Calculated properties

[PBEsol] rhombohedral HgBe₃S₃Se in R3m: lowest zone-center optical phonon frequency (negative if imaginary) = 15.25 1/cm
[AM05] tetragonal PtRh₂LuB in P4/mmm: lowest zone-center optical phonon frequency (negative if imaginary) = 84.79 1/cm
[PBEsol] orthorhombic ordered Ga₀.₅Al₀.₅P₀.₂₅Sb₀.₇₅ in Pmm2: lowest zone-center optical phonon frequency (negative if imaginary) = 51.04 1/cm, lattice thermal conductivity at 300 K, averaged over x, y and z = 15.40 W/(m K), average κ_L at 300 K (isotopically pure) = 15.67 W/(m K)
[r2SCAN] tetragonal FeCeGe₃ in I4mm, +2% [001] uniaxial strain: lowest zone-center optical phonon frequency (negative if imaginary) = 95.85 1/cm